Computed values

Within r²SCAN, tetragonal Pd₆GeBi [P4/mmm, No. 123] is found to have a real part of the dielectric function at 633 nm of -7.6 and an ε2 at 633 nm of 40. Within r²SCAN, orthorhombic La-Co-Al compound LaCo₂Al₁₀ [Cmcm, No. 63] is found to have a real part of the dielectric function at 633 nm of 0.04 and an ε2 at 633 nm of 35. Within r²SCAN, monoclinic Sc-Mg compound Sc₃Mg₇ [C2/m, No. 12] is found to have a real part of the dielectric function at 633 nm of -7.8 and an ε2 at 633 nm of 19. Within r²SCAN, tetragonal Yb-Co-In compound YbCoIn₅ [P4/mmm, No. 123] is found to have a real part of the dielectric function at 633 nm of -8.3 and an ε2 at 633 nm of 36. Within r²SCAN, orthorhombic CaPd₅P₂ (calcium palladium phosphide) [Immm, No. 71] is found to have a real part of the dielectric function at 633 nm of -1.1 and an ε2 at 633 nm of 14. Within r²SCAN, tetragonal SrPtCuGe₂ (strontium platinum copper germanide) [I4̄m2, No. 119] is found to have a real part of the dielectric function at 633 nm of -1.6 and an ε2 at 633 nm of 9.2. Zr4RuCu3 [P4/mmm] was studied in r²SCAN, where its real part of the dielectric function at 633 nm equals -6.3 and its ε2 at 633 nm equals 15. tetragonal Ba₂Sc₂Sb₂P [I4/mmm, No. 139] was studied in r²SCAN+rVV10, where its real part of the dielectric function at 633 nm equals 10 and its ε2 at 633 nm equals 9.6. Within r²SCAN, Y3Mg2RhPt2Zn [Amm2] is found to have a real part of the dielectric function at 633 nm of -7.4 and an ε2 at 633 nm of 13. La2PtIn [Cmcm] was studied in r²SCAN, where its real part of the dielectric function at 633 nm equals -4.1 and its ε2 at 633 nm equals 14. Within r²SCAN, trigonal Ca₃Ni₂Zn₂P₄ (calcium nickel zinc phosphide) [P3̄m1, No. 164] is found to have a real part of the dielectric function at 633 nm of 6.0 and an ε2 at 633 nm of 4.0. Within r²SCAN, hexagonal Zr-Zn compound ZrZn₃ [P6₃/mmc, No. 194] is found to have a real part of the dielectric function at 633 nm of -0.58 and an ε2 at 633 nm of 17. Within r²SCAN, tetragonal Sr-Au-Ga-Al compound SrAu₄GaAl₈ [P4mm, No. 99] is found to have a real part of the dielectric function at 633 nm of -3.5 and an ε2 at 633 nm of 6.9. monoclinic Ag-Au-In compound Ag₂Au₂In [C2/m, No. 12] was studied in r²SCAN, where its real part of the dielectric function at 633 nm equals -16 and its ε2 at 633 nm equals 11. Within r²SCAN, trigonal Sr-Mg-Zn-In compound SrMgZn₂In₂ [P3̄m1, No. 164] is found to have a real part of the dielectric function at 633 nm of -6.7 and an ε2 at 633 nm of 31. Within r²SCAN, Sc4Rh2Zn [R-3m] is found to have a real part of the dielectric function at 633 nm of -2.7 and an ε2 at 633 nm of 13.